| Formula | Symmetry | Theory | Result | measured |
|---|---|---|---|---|
| F5 Mo1 | C2/c, No. 15 | r2SCAN+U+rVV10 shifted to the HSE06 gap | refractive index n (λ → ∞) 1.76; electronic dielectric constant 3.08; refractive index at a wavelength of 589 nm 1.81; static electronic birefringence 0.175; optical anisotropy Δn (589 nm) 0.190; direct optical absorption onset E$_{onset}$ at 1 μm⁻¹ 2.15 eV | - |
| H1 Li2 O4 P1 | Pmn2$_1$, No. 31 | r2SCAN shifted to the HSE06 gap | refractive index n (λ → ∞) 1.54; electronic dielectric constant 2.36; refractive index at a wavelength of 589 nm 1.55; static electronic birefringence 0.019; optical anisotropy Δn (589 nm) 0.019; Abbe number V$_d$ 84 | - |
| O1 Sr2 Te1 | P4/nmm, No. 129 | r2SCAN+rVV10 shifted to the HSE06 gap | refractive index n (λ → ∞) 2.18; electronic dielectric constant 4.77; refractive index at a wavelength of 589 nm 2.30; static electronic birefringence 0.068; optical anisotropy Δn (589 nm) 0.098; Abbe number V$_d$ 14 | - |
| Rb3ErTm2Te6 | C2/m | r2SCAN+rVV10 shifted to the HSE06 gap | refractive index n (λ → ∞) 2.46; electronic dielectric constant 6.05; refractive index at a wavelength of 589 nm 2.72; static electronic birefringence 0.141; optical anisotropy Δn (589 nm) 0.243; direct optical absorption onset E$_{onset}$ at 1 μm⁻¹ 3.02 eV | - |
| Ca1 Ge1 Ir1 O6 | P$\bar{3}$1c, No. 163 | r2SCAN shifted to the HSE06 gap | refractive index n (λ → ∞) 2.43; electronic dielectric constant 5.91; refractive index at a wavelength of 589 nm 3.28; static electronic birefringence 0.406; optical anisotropy Δn (589 nm) 1.735; direct optical absorption onset E$_{onset}$ at 1 μm⁻¹ 1.90 eV | - |
| Cs3Na3CdBr8 | R-3m | r2SCAN+rVV10 shifted to the HSE06 gap | refractive index n (λ → ∞) 1.70; electronic dielectric constant 2.88; refractive index at a wavelength of 589 nm 1.73; static electronic birefringence 0.016; optical anisotropy Δn (589 nm) 0.018; Abbe number V$_d$ 32 | - |
| F5 Mo1 Zn1 | C2/c, No. 15 | r2SCAN+U shifted to the HSE06 gap | refractive index n (λ → ∞) 1.58; electronic dielectric constant 2.49; refractive index at a wavelength of 589 nm 1.59; static electronic birefringence 0.027; optical anisotropy Δn (589 nm) 0.028; Abbe number V$_d$ 52 | - |
| O12 Pm6 U1 | R$\bar{3}$, No. 148 | r2SCAN shifted to the HSE06 gap | refractive index n (λ → ∞) 1.98; electronic dielectric constant 3.93; refractive index at a wavelength of 589 nm 2.02; static electronic birefringence 0.046; optical anisotropy Δn (589 nm) 0.049; Abbe number V$_d$ 36 | - |
| Cs3TlTh2Te6 | C2/m | r2SCAN+rVV10 shifted to the HSE06 gap | refractive index n (λ → ∞) 2.54; electronic dielectric constant 6.45; refractive index at a wavelength of 589 nm 2.99; static electronic birefringence 0.227; optical anisotropy Δn (589 nm) 0.632; direct optical absorption onset E$_{onset}$ at 1 μm⁻¹ 2.16 eV | - |
| Ag2 F4 Mg1 | Cmmm, No. 65 | r2SCAN shifted to the HSE06 gap | refractive index n (λ → ∞) 1.66; electronic dielectric constant 2.76; refractive index at a wavelength of 589 nm 1.69; static electronic birefringence 0.042; optical anisotropy Δn (589 nm) 0.044; Abbe number V$_d$ 38 | - |
| Mg2CoWO6 | P21/c | r2SCAN+U shifted to the HSE06 gap | refractive index n (λ → ∞) 2.18; electronic dielectric constant 4.74; refractive index at a wavelength of 589 nm 2.27; static electronic birefringence 0.069; optical anisotropy Δn (589 nm) 0.093; Abbe number V$_d$ 16 | - |
| Bi2 Se6 Sn3 | R$\bar{3}$m, No. 166 | r2SCAN+rVV10 shifted to the HSE06 gap | refractive index n (λ → ∞) 5.10; electronic dielectric constant 26.0; refractive index at a wavelength of 589 nm 5.56; static electronic birefringence 0.172; optical anisotropy Δn (589 nm) 0.798; direct optical absorption onset E$_{onset}$ at 1 μm⁻¹ 0.59 eV | - |
| CaCoP4O12 | C2/c | r2SCAN+U shifted to the HSE06 gap | refractive index n (λ → ∞) 1.59; electronic dielectric constant 2.54; refractive index at a wavelength of 589 nm 1.61; static electronic birefringence 0.021; optical anisotropy Δn (589 nm) 0.022; Abbe number V$_d$ 75 | - |
| Al1 Br2 Cu1 I2 | C2, No. 5 | r2SCAN+rVV10 shifted to the HSE06 gap | refractive index n (λ → ∞) 1.96; electronic dielectric constant 3.85; refractive index at a wavelength of 589 nm 2.02; static electronic birefringence 0.024; optical anisotropy Δn (589 nm) 0.029; Abbe number V$_d$ 25 | - |
| AcSbS3 | P21/m | r2SCAN+rVV10 shifted to the HSE06 gap | refractive index n (λ → ∞) 2.68; electronic dielectric constant 7.19; refractive index at a wavelength of 589 nm 2.90; static electronic birefringence 0.278; optical anisotropy Δn (589 nm) 0.414; direct optical absorption onset E$_{onset}$ at 1 μm⁻¹ 2.82 eV | - |
| BaPb5S6 | C2/m | r2SCAN shifted to the HSE06 gap with spin–orbit coupling | refractive index n (λ → ∞) 3.50; electronic dielectric constant 12.3; refractive index at a wavelength of 589 nm 4.25; static electronic birefringence 0.046; optical anisotropy Δn (589 nm) 0.217; direct optical absorption onset E$_{onset}$ at 1 μm⁻¹ 1.28 eV | - |
| Cs1 Cu3 K2 P2 | R$\bar{3}$m, No. 166 | r2SCAN+rVV10 shifted to the HSE06 gap | refractive index n (λ → ∞) 2.59; electronic dielectric constant 6.72; refractive index at a wavelength of 589 nm 3.15; static electronic birefringence 0.170; optical anisotropy Δn (589 nm) 0.528; direct optical absorption onset E$_{onset}$ at 1 μm⁻¹ 2.01 eV | - |
| NaH2PO4·2H2O | P212121 | r2SCAN shifted to the HSE06 gap | refractive index n (λ → ∞) 1.47; electronic dielectric constant 2.16; refractive index at a wavelength of 589 nm 1.48; static electronic birefringence 0.044; optical anisotropy Δn (589 nm) 0.045; Abbe number V$_d$ 86 | refractive index 1.4629 (single value) |
| CsTlCaBr6 | P312 | r2SCAN+rVV10 shifted to the HSE06 gap | refractive index n (λ → ∞) 1.82; electronic dielectric constant 3.32; refractive index at a wavelength of 589 nm 1.92; static electronic birefringence 0.023; optical anisotropy Δn (589 nm) 0.048; Abbe number V$_d$ 8.8 | - |
| Na2 Nb4 O11 | Cc, No. 9 | r2SCAN shifted to the HSE06 gap | refractive index n (λ → ∞) 2.21; electronic dielectric constant 4.89; refractive index at a wavelength of 589 nm 2.29; static electronic birefringence 0.106; optical anisotropy Δn (589 nm) 0.123; Abbe number V$_d$ 21 | - |
| K2Tl2Se2S | C2/m | r2SCAN shifted to the HSE06 gap with spin–orbit coupling | refractive index n (λ → ∞) 3.78; electronic dielectric constant 14.3; static electronic birefringence 3.183; optical anisotropy Δn (589 nm) 2.764; direct optical absorption onset E$_{onset}$ at 1 μm⁻¹ 0.58 eV; calculated absorption onset energy minus bandgap 0.14 eV | - |
| C$_{11}$H$_{18}$N$_2$O$_2$ | P$\bar{1}$, No. 2 | r2SCAN+rVV10 shifted to the HSE06 gap | refractive index n (λ → ∞) 1.62; electronic dielectric constant 2.62; refractive index at a wavelength of 589 nm 1.63; static electronic birefringence 0.082; optical anisotropy Δn (589 nm) 0.089; Abbe number V$_d$ 58 | - |
| F6 Ga1 K1 Pb1 | P312, No. 149 | r2SCAN shifted to the HSE06 gap | refractive index n (λ → ∞) 1.51; electronic dielectric constant 2.28; refractive index at a wavelength of 589 nm 1.53; static electronic birefringence 0.039; optical anisotropy Δn (589 nm) 0.040; Abbe number V$_d$ 46 | - |
| Cl2 F2 Pu1 | Cmmm, No. 65 | r2SCAN+rVV10 shifted to the HSE06 gap | refractive index n (λ → ∞) 1.81; electronic dielectric constant 3.27; refractive index at a wavelength of 589 nm 1.85; static electronic birefringence 0.176; optical anisotropy Δn (589 nm) 0.215; Abbe number V$_d$ 22 | - |
| Al1 Br6 Li1 Rb2 | P$\bar{3}$m1, No. 164 | r2SCAN+rVV10 shifted to the HSE06 gap | refractive index n (λ → ∞) 1.79; electronic dielectric constant 3.21; refractive index at a wavelength of 589 nm 1.83; static electronic birefringence 0.003; optical anisotropy Δn (589 nm) 0.004; Abbe number V$_d$ 36 | - |
| C$_{17}$H$_{13}$NO$_2$ | P2$_1$, No. 4 | r2SCAN+rVV10 shifted to the HSE06 gap | refractive index n (λ → ∞) 1.94; electronic dielectric constant 3.76; refractive index at a wavelength of 589 nm 2.06; static electronic birefringence 0.406; optical anisotropy Δn (589 nm) 0.504; Abbe number V$_d$ 6.8 | - |
| Ca2 K3 Np1 Se6 | C2/m, No. 12 | r2SCAN+rVV10 shifted to the HSE06 gap | refractive index n (λ → ∞) 2.35; electronic dielectric constant 5.53; refractive index at a wavelength of 589 nm 2.70; static electronic birefringence 0.160; optical anisotropy Δn (589 nm) 0.914; direct optical absorption onset E$_{onset}$ at 1 μm⁻¹ 1.75 eV | - |
| Al2 Cl8 Cs1 Ga1 | R$\bar{3}$, No. 148 | r2SCAN+rVV10 shifted to the HSE06 gap | refractive index n (λ → ∞) 1.71; electronic dielectric constant 2.94; refractive index at a wavelength of 589 nm 1.74; static electronic birefringence 0.003; optical anisotropy Δn (589 nm) 0.003; Abbe number V$_d$ 35 | - |
| Ag1 Sn1 Te3 Y1 | P2$_1$/m, No. 11 | r2SCAN+rVV10 shifted to the HSE06 gap | refractive index n (λ → ∞) 3.58; electronic dielectric constant 12.8; refractive index at a wavelength of 589 nm 5.29; static electronic birefringence 0.342; optical anisotropy Δn (589 nm) 1.102; direct optical absorption onset E$_{onset}$ at 1 μm⁻¹ 1.93 eV | - |
| Br1 F1 Ga1 | P$\bar{1}$, No. 2 | r2SCAN+rVV10 shifted to the HSE06 gap | refractive index n (λ → ∞) 1.93; electronic dielectric constant 3.73; refractive index at a wavelength of 589 nm 1.99; static electronic birefringence 0.369; optical anisotropy Δn (589 nm) 0.432; Abbe number V$_d$ 21 | - |
| Ca1 Co1 O8 Se2 | R$\bar{3}$, No. 148 | r2SCAN+U shifted to the HSE06 gap | refractive index n (λ → ∞) 1.86; electronic dielectric constant 3.46; refractive index at a wavelength of 589 nm 1.89; static electronic birefringence 0.053; optical anisotropy Δn (589 nm) 0.058; Abbe number V$_d$ 40 | - |
| RaPbSi2O6 | Cmcm | r2SCAN shifted to the HSE06 gap | refractive index n (λ → ∞) 1.77; electronic dielectric constant 3.13; refractive index at a wavelength of 589 nm 1.80; static electronic birefringence 0.027; optical anisotropy Δn (589 nm) 0.028; Abbe number V$_d$ 41 | - |